DFT results

isolated neutral Pd–Sb diatomic system, most stable electronic state found, E = 0 for the dissociated atoms | scalar-relativistic ωB97M-V (remark: not checked against measurements) | energy relative to the separated atoms at R = 0.35 Å 8912.1 eV | energy relative to the separated atoms at R = 0.4 Å 6155.6 eV | energy relative to the separated atoms at R = 0.45 Å 4452.7 eV | energy relative to the separated atoms at R = 0.5 Å 3317.6 eV | energy relative to the separated atoms at R = 0.6 Å 1890.6 eV | energy relative to the separated atoms at R = 0.7 Å 1086.7 eV
an isolated pair of neutral C and As atoms, lowest electronic state found, relative to the separate atoms | scalar-relativistic LDA (remark: not checked against measurements) | energy relative to the separated atoms at R = 1.5 Å -5.189 eV
an isolated pair of neutral B and K atoms, lowest electronic state found, relative to the separate atoms | scalar-relativistic LDA (remark: not checked against measurements) | energy relative to the separated atoms at R = 2.2 Å -0.869 eV
isolated neutral Si–V diatomic system, most stable electronic state found, E = 0 for the dissociated atoms | scalar-relativistic ωB97M-V (remark: not checked against measurements) | energy relative to the separated atoms at R = 1.6 Å 2.918 eV | energy relative to the separated atoms at R = 1.8 Å -0.016 eV | energy relative to the separated atoms at R = 2 Å -1.133 eV
isolated neutral C–Pd diatomic system, most stable electronic state found, E = 0 for the dissociated atoms | scalar-relativistic Hartree-Fock (remark: not checked against measurements) | energy relative to the separated atoms at R = 0.45 Å 772.0 eV | energy relative to the separated atoms at R = 0.5 Å 576.4 eV | energy relative to the separated atoms at R = 0.6 Å 327.8 eV | energy relative to the separated atoms at R = 0.7 Å 181.3 eV | energy relative to the separated atoms at R = 0.8 Å 100.1 eV | energy relative to the separated atoms at R = 0.9 Å 55.77 eV
isolated neutral Co–Sn diatomic system, most stable electronic state found, E = 0 for the dissociated atoms | scalar-relativistic CCSD(T) (remark: not checked against measurements) | energy relative to the separated atoms at R = 1.4 Å 25.42 eV | energy relative to the separated atoms at R = 1.5 Å 16.00 eV | energy relative to the separated atoms at R = 1.6 Å 9.836 eV
isolated neutral Co–Ni diatomic system, most stable electronic state found, E = 0 for the dissociated atoms | scalar-relativistic CCSD(T) (remark: not checked against measurements) | energy relative to the separated atoms at R = 0.25 Å 8060.3 eV | energy relative to the separated atoms at R = 0.3 Å 5211.2 eV | energy relative to the separated atoms at R = 0.35 Å 3555.7 eV | energy relative to the separated atoms at R = 0.4 Å 2476.1 eV | energy relative to the separated atoms at R = 0.45 Å 1691.3 eV | energy relative to the separated atoms at R = 0.5 Å 1176.7 eV
an isolated pair of neutral Ca and Te atoms, lowest electronic state found, relative to the separate atoms | scalar-relativistic MP2 (remark: not checked against measurements) | energy relative to the separated atoms at R = 2 Å 2.324 eV | energy relative to the separated atoms at R = 2.2 Å -0.687 eV | energy relative to the separated atoms at R = 2.4 Å -2.050 eV
isolated neutral H–S diatomic system, most stable electronic state found, E = 0 for the dissociated atoms | scalar-relativistic LDA (remark: not checked against measurements) | energy relative to the separated atoms at R = 0.05 Å 3331.7 eV | energy relative to the separated atoms at R = 0.07 Å 2141.0 eV | energy relative to the separated atoms at R = 0.1 Å 1286.4 eV | energy relative to the separated atoms at R = 0.125 Å 908.7 eV | energy relative to the separated atoms at R = 0.15 Å 671.7 eV | energy relative to the separated atoms at R = 0.2 Å 405.0 eV
an isolated pair of neutral He and As atoms, lowest electronic state found, relative to the separate atoms | scalar-relativistic PBE0 (remark: not checked against measurements) | energy relative to the separated atoms at R = 0.3 Å 553.8 eV | energy relative to the separated atoms at R = 0.35 Å 384.4 eV | energy relative to the separated atoms at R = 0.4 Å 279.1 eV | energy relative to the separated atoms at R = 0.45 Å 209.2 eV | energy relative to the separated atoms at R = 0.5 Å 159.6 eV | energy relative to the separated atoms at R = 0.6 Å 94.84 eV
isolated neutral Sr–Ba diatomic system, most stable electronic state found, E = 0 for the dissociated atoms | scalar-relativistic PBE0 (remark: not checked against measurements) | energy relative to the separated atoms at R = 2.4 Å 3.035 eV | energy relative to the separated atoms at R = 2.6 Å 1.823 eV | energy relative to the separated atoms at R = 2.8 Å 1.154 eV | energy relative to the separated atoms at R = 3 Å 0.767 eV | energy relative to the separated atoms at R = 3.25 Å 0.534 eV | energy relative to the separated atoms at R = 3.5 Å 0.324 eV
an isolated pair of neutral Ca and Cs atoms, lowest electronic state found, relative to the separate atoms | scalar-relativistic MP2 (remark: not checked against measurements) | energy relative to the separated atoms at R = 0.4 Å 3436.4 eV | energy relative to the separated atoms at R = 0.45 Å 2509.5 eV | energy relative to the separated atoms at R = 0.5 Å 1874.4 eV | energy relative to the separated atoms at R = 0.6 Å 1064.4 eV | energy relative to the separated atoms at R = 0.7 Å 643.8 eV | energy relative to the separated atoms at R = 0.8 Å 417.5 eV
isolated neutral Mn–Ag diatomic system, most stable electronic state found, E = 0 for the dissociated atoms | scalar-relativistic Hartree-Fock (remark: not checked against measurements) | energy relative to the separated atoms at R = 2 Å 2.456 eV | energy relative to the separated atoms at R = 2.2 Å 0.867 eV | energy relative to the separated atoms at R = 2.4 Å 0.116 eV
isolated neutral Mn–Os diatomic system, most stable electronic state found, E = 0 for the dissociated atoms | scalar-relativistic LDA (remark: not checked against measurements) | energy relative to the separated atoms at R = 0.7 Å 691.6 eV | energy relative to the separated atoms at R = 0.8 Å 384.6 eV | energy relative to the separated atoms at R = 0.9 Å 219.6 eV
an isolated pair of neutral Se and Ba atoms, lowest electronic state found, relative to the separate atoms | scalar-relativistic r2SCAN (remark: not checked against measurements) | energy relative to the separated atoms at R = 0.3 Å 10987.0 eV | energy relative to the separated atoms at R = 0.35 Å 7477.6 eV | energy relative to the separated atoms at R = 0.4 Å 5150.5 eV | energy relative to the separated atoms at R = 0.45 Å 3637.6 eV | energy relative to the separated atoms at R = 0.5 Å 2662.5 eV | energy relative to the separated atoms at R = 0.6 Å 1529.9 eV
isolated neutral Mg–Kr diatomic system, most stable electronic state found, E = 0 for the dissociated atoms | scalar-relativistic MP2 (remark: not checked against measurements) | energy relative to the separated atoms at R = 0.5 Å 907.8 eV | energy relative to the separated atoms at R = 0.6 Å 530.1 eV | energy relative to the separated atoms at R = 0.7 Å 312.5 eV | energy relative to the separated atoms at R = 0.8 Å 193.7 eV | energy relative to the separated atoms at R = 0.9 Å 127.4 eV | energy relative to the separated atoms at R = 1 Å 87.94 eV
isolated neutral Ni–Hf diatomic system, most stable electronic state found, E = 0 for the dissociated atoms | scalar-relativistic LDA (remark: not checked against measurements) | energy relative to the separated atoms at R = 0.7 Å 691.9 eV | energy relative to the separated atoms at R = 0.8 Å 381.2 eV | energy relative to the separated atoms at R = 0.9 Å 217.2 eV
isolated neutral Ge–Sr diatomic system, most stable electronic state found, E = 0 for the dissociated atoms | scalar-relativistic ωB97M-V (remark: not checked against measurements) | energy relative to the separated atoms at R = 0.7 Å 603.4 eV | energy relative to the separated atoms at R = 0.8 Å 359.6 eV | energy relative to the separated atoms at R = 0.9 Å 227.3 eV | energy relative to the separated atoms at R = 1 Å 149.3 eV | energy relative to the separated atoms at R = 1.1 Å 99.78 eV | energy relative to the separated atoms at R = 1.2 Å 67.12 eV
isolated neutral B–Cd diatomic system, most stable electronic state found, E = 0 for the dissociated atoms | scalar-relativistic Hartree-Fock (remark: not checked against measurements) | energy relative to the separated atoms at R = 1.5 Å 6.242 eV | energy relative to the separated atoms at R = 1.6 Å 4.280 eV | energy relative to the separated atoms at R = 1.8 Å 1.983 eV | energy relative to the separated atoms at R = 2 Å 0.687 eV | energy relative to the separated atoms at R = 2.2 Å 0.174 eV
isolated neutral Sc–Cr diatomic system, most stable electronic state found, E = 0 for the dissociated atoms | scalar-relativistic MP2 (remark: not checked against measurements) | energy relative to the separated atoms at R = 0.25 Å 5960.5 eV | energy relative to the separated atoms at R = 0.3 Å 3864.0 eV | energy relative to the separated atoms at R = 0.35 Å 2587.1 eV | energy relative to the separated atoms at R = 0.4 Å 1799.0 eV | energy relative to the separated atoms at R = 0.45 Å 1299.4 eV | energy relative to the separated atoms at R = 0.5 Å 968.4 eV
isolated neutral Nb–Ta diatomic system, most stable electronic state found, E = 0 for the dissociated atoms | scalar-relativistic Hartree-Fock (remark: not checked against measurements; lacks spin-orbit coupling, which matters here) | energy relative to the separated atoms at R = 1.8 Å 4.560 eV | energy relative to the separated atoms at R = 2 Å 1.924 eV
isolated neutral C–Pb diatomic system, most stable electronic state found, E = 0 for the dissociated atoms | scalar-relativistic LDA (remark: not checked against measurements) | energy relative to the separated atoms at R = 0.2 Å 7778.7 eV | energy relative to the separated atoms at R = 0.25 Å 4841.6 eV | energy relative to the separated atoms at R = 0.3 Å 3173.1 eV | energy relative to the separated atoms at R = 0.35 Å 2147.5 eV | energy relative to the separated atoms at R = 0.4 Å 1505.8 eV | energy relative to the separated atoms at R = 0.45 Å 1088.8 eV
isolated neutral Li–Hg diatomic system, most stable electronic state found, E = 0 for the dissociated atoms | scalar-relativistic r2SCAN (remark: not checked against measurements) | energy relative to the separated atoms at R = 0.125 Å 9863.6 eV | energy relative to the separated atoms at R = 0.15 Å 7000.0 eV | energy relative to the separated atoms at R = 0.2 Å 3879.9 eV | energy relative to the separated atoms at R = 0.25 Å 2389.9 eV | energy relative to the separated atoms at R = 0.3 Å 1580.2 eV | energy relative to the separated atoms at R = 0.35 Å 1086.4 eV
isolated neutral Li–Pt diatomic system, most stable electronic state found, E = 0 for the dissociated atoms | scalar-relativistic r2SCAN (remark: not checked against measurements) | energy relative to the separated atoms at R = 0.125 Å 9660.0 eV | energy relative to the separated atoms at R = 0.15 Å 6859.6 eV | energy relative to the separated atoms at R = 0.2 Å 3786.6 eV | energy relative to the separated atoms at R = 0.25 Å 2313.0 eV | energy relative to the separated atoms at R = 0.3 Å 1518.6 eV | energy relative to the separated atoms at R = 0.35 Å 1039.2 eV
isolated neutral Li–Pd diatomic system, most stable electronic state found, E = 0 for the dissociated atoms | scalar-relativistic LDA (remark: not checked against measurements) | energy relative to the separated atoms at R = 0.1 Å 9306.6 eV | energy relative to the separated atoms at R = 0.125 Å 6407.8 eV | energy relative to the separated atoms at R = 0.15 Å 4641.6 eV | energy relative to the separated atoms at R = 0.2 Å 2730.6 eV | energy relative to the separated atoms at R = 0.25 Å 1768.7 eV | energy relative to the separated atoms at R = 0.3 Å 1190.3 eV
isolated neutral La–Ta diatomic system, most stable electronic state found, E = 0 for the dissociated atoms | scalar-relativistic ωB97M-V (remark: not checked against measurements) | energy relative to the separated atoms at R = 0.9 Å 484.0 eV | energy relative to the separated atoms at R = 1 Å 304.0 eV
an isolated pair of neutral Ti and Zn atoms, lowest electronic state found, relative to the separate atoms | scalar-relativistic Hartree-Fock (remark: not checked against measurements) | energy relative to the separated atoms at R = 1.8 Å 5.782 eV | energy relative to the separated atoms at R = 2 Å 3.347 eV | energy relative to the separated atoms at R = 2.2 Å 1.988 eV | energy relative to the separated atoms at R = 2.4 Å 1.286 eV
isolated neutral He–Fe diatomic system, most stable electronic state found, E = 0 for the dissociated atoms | scalar-relativistic PBE0 (remark: not checked against measurements) | energy relative to the separated atoms at R = 0.05 Å 10375.7 eV | energy relative to the separated atoms at R = 0.07 Å 6553.8 eV | energy relative to the separated atoms at R = 0.1 Å 3870.7 eV | energy relative to the separated atoms at R = 0.125 Å 2726.3 eV | energy relative to the separated atoms at R = 0.15 Å 2017.3 eV | energy relative to the separated atoms at R = 0.2 Å 1198.9 eV
an isolated pair of neutral K and Co atoms, lowest electronic state found, relative to the separate atoms | scalar-relativistic ωB97M-V (remark: not checked against measurements) | energy relative to the separated atoms at R = 0.2 Å 9682.2 eV | energy relative to the separated atoms at R = 0.25 Å 6025.0 eV | energy relative to the separated atoms at R = 0.3 Å 3887.9 eV | energy relative to the separated atoms at R = 0.35 Å 2602.2 eV | energy relative to the separated atoms at R = 0.4 Å 1814.7 eV | energy relative to the separated atoms at R = 0.45 Å 1316.4 eV
isolated neutral Kr–In diatomic system, most stable electronic state found, E = 0 for the dissociated atoms | scalar-relativistic MP2 (remark: not checked against measurements) | energy relative to the separated atoms at R = 1.5 Å 30.80 eV | energy relative to the separated atoms at R = 1.6 Å 21.63 eV | energy relative to the separated atoms at R = 1.8 Å 10.81 eV | energy relative to the separated atoms at R = 2 Å 5.507 eV | energy relative to the separated atoms at R = 2.2 Å 2.842 eV | energy relative to the separated atoms at R = 2.4 Å 1.463 eV
an isolated pair of neutral Si and In atoms, lowest electronic state found, relative to the separate atoms | scalar-relativistic MP2 (remark: not checked against measurements) | energy relative to the separated atoms at R = 2 Å -0.084 eV | energy relative to the separated atoms at R = 2.2 Å -1.547 eV
an isolated pair of neutral S and I atoms, lowest electronic state found, relative to the separate atoms | scalar-relativistic MP2 (remark: not checked against measurements) | energy relative to the separated atoms at R = 1 Å 154.0 eV | energy relative to the separated atoms at R = 1.1 Å 105.2 eV | energy relative to the separated atoms at R = 1.2 Å 71.35 eV | energy relative to the separated atoms at R = 1.3 Å 47.32 eV | energy relative to the separated atoms at R = 1.4 Å 30.41 eV | energy relative to the separated atoms at R = 1.5 Å 18.75 eV